compound, case, method, remark, "energy of formation from the perovskites, 0.5 CaTiO3 + 0.5 CaHfO3 [meV per formula unit]"
(110)-oriented CaTiO3/CaHfO3 perovskite superlattice, "1 and 1 cation planes in turn, stress-free", r2SCAN+rVV10, not checked against measurements, 80.9